When an O vacancy near the interface of amorphous Al2O3 on monolayer WSe2 (3.2 Å into the amorphous Al2O3 from interface 1, at a site bonded to 4 Al) is calculated with HSE06+D3(BJ) (remark: one site in one model; shallow levels aren't counted; includes a wider rearrangement of the stack; the defect moves or rebonds away from this site; a lower structure may be missing), the charge state of lowest formation energy for EF from Ev to Ec of monolayer WSe₂ is 2 e.